Computed values

We ran SOGGA on CdZn₄S₅(100) in Imm2 (7.7 Å slab) and found that its IP is 5.97 eV.
We ran LDA on Co₃Ag₃Cu(112̄0) in R3m (6.7 Å slab) (remark: doubtful: it includes the strain energy of another functional's geometry) and found that its E_surf is 1.88 J/m2.
We ran r2SCAN on Hf₄NiSi in I422 and found that its unit-cell parameter a is 6.416 Å and its lattice parameter c is 5.319 Å.
We ran r2SCAN on IrSb₂(001) in P2₁/c (9.1 Å slab) and found that its average nearest-neighbor distance ⟨d_NN⟩ is 2.569 Å, its slab thickness between the outermost nuclei is 7.184 Å and its closest atom–atom distance is 2.528 Å.
When an Au-for-Ir substitution (next to 3 In and 6 Y) in Y₃Ir₂In₄ in P6̄ (16.7% Au-doped) is calculated with MS-B86bl, the density of states N(E) averaged over approximately E_F ± 0.4 eV is 0.548 states/eV per atom.
When the (110) surface of BaCd in Pm-3m (5.9 Å film) is calculated with PBEsol, the E_surf is 0.49 J/m2.
When Co₅Cu₂ in C2/m is calculated with HSE06, the density of states N(E) averaged over approximately E_F ± 0.4 eV is 0.269 states/eV per atom and the maximum site-projected spin moment is 2.166 μ_B.
When TaNb₂W₃(110) in P4/mmm (6.8 Å slab) is calculated with r2SCAN, the E_surf is 3.05 J/m2.